Calculated properties

| Crystal | System | Theory | Remark | Result |
|---|---|---|---|---|
| electron-attachment-induced fragmentation of vapor-phase AlF2I into AlFI⁻ and neutral F | - | PBE0-D3(BJ)//ωB97X-D3(BJ) | not checked against measurements | 0 K thermochemical threshold energy 3.95 eV |
| oxygen interstitial (O_i) in amorphous Ga-Zn oxide with Ga:Zn = 1:5 | site relaxing to a peroxide at q = 0, first O: d(O–Zn) = 1.93, 1.95 Å, second O: d(O–Zn) = 1.95 Å, d(O–Ga) = 1.98 Å | r²SCAN | a learned potential made the glass; not checked against measurements, and a related check on crystals missed; a single hole may be bound too weakly; one site in one model | E_CBM - E(1−/0) 0.76 eV; E_CBM - E(2−/1−) 0.86 eV; E(1−/0) - E_VBM 0.56 eV; E(2−/1−) - E_VBM 0.47 eV |
| gaseous La(NH2)3 | name: triamidolanthanum | binary-encounter-Bethe (BEB) theory on Hartree-Fock orbitals with an ωB97M-V threshold | not checked against measurements; Hartree-Fock's electronic state may differ from DFT's | electron collisional ionisation rate coefficient in a Maxwellian plasma with kT_e = 2 eV 6.6e-16 m³/s; electron collisional ionisation rate coefficient in a Maxwellian plasma with kT_e = 3 eV 4.3e-15 m³/s; electron collisional ionisation rate coefficient in a Maxwellian plasma with kT_e = 5 eV 2.3e-14 m³/s; electron collisional ionisation rate coefficient in a Maxwellian plasma with kT_e = 10 eV 1e-13 m³/s |
| one copper atom on free-standing monolayer 1H-WS2 with oxygen in place of one sulfur of the upper face | - | RPBE on r²SCAN+rVV10 geometries | the same calculation in r2SCAN+rVV10 missed its lab check | E_sheet + E_free atom − E_sheet+atom at the most stable site 0.52 eV; ΔETS for atom permeation, referenced to the gas-phase atom 4.73 eV; energy change from an adatom on the pristine sheet to the most stable site 0.02 eV; transition-state energy for passing through the sheet, relative to an adatom on the pristine sheet 5.27 eV |
| gas-phase reaction HfCp2Cl2 + SiF(OH)(OSiH3)2 → Hf(OSiF(OSiH3)2)CpCl2 + CpH | second reactant: a molecular model of a silanol beside a fluoride; surface modeled: silica | r²SCAN-D4//ωB97X-D3(BJ) | not checked against measurements | ΔH‡ (298 K, singlet path, vs. separated reactants) 24.2 kJ/mol |
| aqueous SiF3-OSiH3 + H3PO4 reaction (Si–O cleavage, SiO2 cluster model) | 1 M etchant, 3 more waters treated explicitly, associative channel | ωB97M-V/SMD//B3LYP-D4 | this method missed its lab check | electronic energy of the adduct (third intermediate) referenced to the infinitely separated reactants -56.0 kJ/mol; electronic energy of the fourth transition state relative to the separated reactants (Si-O breaks and H transfer) -18.7 kJ/mol; electronic energy change from the isolated reactants to the product complex -45.1 kJ/mol |
| elementary step HCpEt* → CpEt* + H* on the (111) surface of iridium | EtCpH: 1-ethylcyclopentadiene | RPBE//rev-vdW-DF2 | not checked against measurements | reaction energy for separately adsorbed reactants and products -0.32 eV |
| amorphous-phase InGaZnO4 | O atom (bonded to 1 In, 1 Ga and 1 Zn; 2.67 Å from the defect) at an O vacancy holding two H (charge 0; as two H on metals; the missing O was bonded to 3 In and 1 Ga; nearest metals Ga at 1.7 Å, In at 2.1 Å, In at 2.3 Å, In at 2.6 Å and Zn at 3.4 Å) | LAK on r²SCAN geometries | such values missed their lab check; a learned potential made the glass; the sign means little, as η is near 1 | ¹⁷O quadrupole coupling C_Q (eQV_zz/h) 4.96 MHz |
| gaseous RhOI2⁻ | triplet, anion of: diiodooxorhodium | r²SCAN-D4//ωB97X-D3(BJ) | the singlet is spin-contaminated, so the true gap is probably about twice this | triplet-to-singlet electronic energy change 0.26 eV |
| antipolar orthorhombic (Pbca) ZrO2 with Gd on 6.25% of the cation sites, Ti on 3.12% of the cation sites and compensating vacancies on 1.56% of the O sites | stress-free, one quasi-random Zr29Gd2TiO63 cell | r²SCAN | not checked against measurements | relative energy with respect to the ferroelectric Pca2_1 phase -8.2 meV per formula unit |
| bare Si0.5Ge0.5(100), with buckled dimers (p(2×2)) | BCl3 adsorbed, 1.22 nm² cell | transition-state theory on HSE06-D3(BJ)//r²SCAN+rVV10 | not checked against measurements; one random arrangement of the alloy | Arrhenius Ea for molecular desorption at 250 °C 0.46 eV; lg(k_des/s⁻¹), molecular desorption, T = 150 °C 9.9; lg(k_des/s⁻¹), molecular desorption, T = 250 °C 10.9; lg(k_des/s⁻¹), molecular desorption, T = 350 °C 11.6; lg(k_des/s⁻¹), molecular desorption, T = 450 °C 12.1 |
| amorphous Si3N4 with surface densities of 4.3 NH2 and 4.3 NH per nm² | methoxytrimethylsilane adsorbed, A = 1.16 nm², P = 10 Pa | transition-state theory on ωB97M-V//r²SCAN+rVV10 | not checked against measurements; one patch of a glass that a learned potential made; the slab has a lower form | lg θeq for molecular adsorption at 250 °C, with no reactions considered -6.4 |